| crystal | space group | system | functional | remark | result |
|---|---|---|---|---|---|
| TaV₄Mo | Cmmm | - | r2SCAN+rVV10 | - | cell volume per atom 14 Å³ per atom |
| LaFe₄Al₈ | I4/mmm | under an applied pressure of 5 GPa | r2SCAN meta-GGA | - | DOS within ~0.4 eV of EF 0.494 states/eV per atom; DOS spin polarization near EF -41.17 %; VRH shear modulus G 92.05 GPa; aggregate Young's modulus Y (VRH) 224.0 GPa; stiffness matrix element C11 303.2 GPa; stiffness matrix element C12 36.31 GPa |
| Pb2SnHf3O9 | Cmmm | on the lattice of Pb2SnTi3O9 | GW (G₀W₀@r2SCAN) | - | calculated minimum vertical band gap 2.802 eV; median energy of optical transitions 7.331 eV |
| Cu3AsTe4 | Pm | - | HSE06 hybrid DFT | doubtful: it includes the strain energy of another functional's geometry | E_f 0.0 eV/atom |
| Ir₂CoNiAl₄ | P4/mmm | - | r2SCAN meta-GGA | - | cell volume per atom 12 Å³ per atom |
| ZrTi5C4 | P3m1 | - | r2SCAN meta-GGA | - | calculated bandgap 0.0 eV |
| Sn2TeSe | P-6m2 | - | HSE06 hybrid DFT | - | DOS within ~0.2 eV of EF 0.107 states/eV per atom |
| wurtzite manganese sulfide | - | under an applied pressure of 1.5 GPa | DFT (PBEsol) | not the ground state | change in cell volume -3.036 % |